First-principles data

initially bare InP(110), after adsorbing 5.4 Cl per nm², reaction HCl(g) → Cl(surface) + 1/2 H2(g), 1.47 nm² cell by RPBE//r2SCAN+rVV10 (remark: r2SCAN+rVV10 missed its lab check on metals; a rebuilt layer, which a real surface needn't reach) => cumulative average reaction energy up to this coverage, starting from zero -0.61 eV
amorphous In-Ga-Zn oxide (In:Ga:Zn = 2:1:1), Zn atom (bonded to 5 O; 3.29 Å from the defect) at interstitial H (charge -1; as H on metal; nearest metals In at 1.9 Å, In at 1.9 Å, In at 2.9 Å, Zn at 3.3 Å and Ga at 3.4 Å) by r2SCAN (remark: not checked against measurements; a learned potential made the glass; usually not the lowest form at this charge; without the cell's charged background, about 0.2 eV higher per unit of positive charge; with the core hole its sign may differ) => ΔE<sub>B</sub>(Zn 1s, initial state) with respect to the pristine-film Zn average -0.47 eV, ΔE<sub>B</sub>(Zn 1s, initial state) with respect to the same site in the defect-free cell -0.18 eV
4H-SiC(11-20)/SiO<sub>2</sub> interface structure, C atom (bonded to 1 O at 1.45 Å and 3 Si at 1.86 to 1.92 Å; 2.2 Å from the defect's centre; 0.7 Å into the 4H-SiC from the interface) at a Si dangling bond (backed by three C) with added F (charge 0; 0.2 Å into the 4H-SiC from the interface) in a stack by PBEsol ΔSCF on HSE06 geometries (remark: atoms' shifts narrowly missed their lab check; one small model of the interface) => C 1s core-level shift (CLS) referenced to the same atom in the defect-free cell 0.04 eV, initial-state part of the defect-induced C 1s BE shift (same atom, with vs. without the defect) 0.00 eV, final-state relaxation contribution to the C 1s BE shift vs. the same atom with no defect 0.04 eV
gaseous GaH2Cl, name: chlorodihydridogallium by binary-encounter-Bethe (BEB) theory on Hartree-Fock orbitals with an ωB97M-V threshold (remark: not checked against measurements) => 100 eV total electron ionisation (EI) cross-section 6.68 Å², 200 eV total electron ionisation (EI) cross-section 5.30 Å², 500 eV total electron ionisation (EI) cross-section 3.23 Å², 1000 eV total electron ionisation (EI) cross-section 2.03 Å²
Cl on S's site in free-standing monolayer WS2 (2H) under 2% biaxial tension by HSE06 (remark: such sites, shapes and spins missed their lab check) => total magnetic moment (spin only) in charge state +1 0.0 Bohr magnetons, shortest Cl–W bond length, charge state +1 2.48 Å, Bader charge on Cl (q = +1) -0.54 e, total magnetic moment (spin only) in charge state 0 1 Bohr magnetons, shortest Cl–W bond length, charge state 0 2.49 Å, Bader charge on Cl (q = 0) -0.56 e
gaseous LuH2⁺, singlet, cation of: lutetium dihydride by ωB97X-D3(BJ) => harmonic wave number ν̃ of vibration 1 of 3 in order of increasing energy 589 cm-1, harmonic wave number ν̃ of vibration 2 of 3 in order of increasing energy 1723 cm-1, harmonic wave number ν̃ of vibration 3 of 3 in order of increasing energy 1751 cm-1
fluorinated β-Ga2O3(010), with 11.6 F per nm², ligand transfer F* + NbCl5 → Cl* + NbFCl4, which hands Cl to a top Ga atom (originally bonded to 3 F and 2 O), 1.37 nm² cell by r2SCAN+rVV10 (remark: the surface is metastable, as it has a lower form) => zero-point correction to the activation barrier from the adsorbed state 0.00 eV, ΔZPE of the transition state relative to the separated reactants 0.03 eV, ΔZPE_ads (before reaction) 0.03 eV
clean (110) surface of tungsten, reaction Hhfac → hfac* + H* (by O-H scission; Hhfac = hexafluoroacetylacetone (enol)), 1.13 nm² cell by optB88-vdW//r2SCAN+rVV10 (remark: not checked against measurements) => ΔE, separated reactants → adsorbed products, annealed surface -4.46 eV
amorphous ternary oxide containing indium and gallium in a mole ratio of 1 to 5, Ga atom (bonded to 4 O; to 5 O without the defect; 2.07 Å from the defect) at an O vacancy (charge +2; the missing O was bonded to 3 Ga; nearest metals Ga at 2.0 Å, Ga at 2.1 Å, Ga at 2.5 Å, In at 3.0 Å and Ga at 3.3 Å) by HSE06 on r2SCAN geometries (remark: such values missed their lab check; a learned potential made the glass) => ⁷¹Ga quadrupolar coupling constant C_Q -23.7 MHz
amorphous 1:1:2 indium-gallium-zinc oxide, In atom (neighbours O at 2.05, 2.07, 2.17, 2.27 and 2.42 Å; nearest metal Zn at 3.10 Å; 3.54 Å from the defect) at an O vacancy (charge +2; the missing O was bonded to 1 In, 1 Ga and 2 Zn; nearest metals Zn at 1.8 Å, In at 2.3 Å, Zn at 2.5 Å, Zn at 3.0 Å and Ga at 3.1 Å) by r2SCAN (remark: such values missed their lab check, which had only other elements; a learned potential made the glass; includes a lasting rearrangement of the glass; the sign means little, as η is near 1) => ¹¹⁵In quadrupolar coupling constant C_Q -380 MHz, EFG asymmetry parameter η 0.93
amorphous 5:1:3 indium-gallium-zinc oxide, In atom (bonded to 6 O at 2.06 to 2.37 Å), defect-free, quenched sample 3 by LAK on r2SCAN geometries (remark: such values missed their lab check, which had only other elements; a learned potential made the glass) => ¹¹⁵In quadrupolar coupling constant C_Q 238 MHz
adsorbed H<sub>2</sub>O on the Ni-terminated (100) surface of δ-Ni<sub>2</sub>Si (axis convention b < a < c) by rev-vdW-DF2 (remark: this method missed its lab check) => ΔE<sub>ads</sub> (negative for stable adsorption) -0.66 eV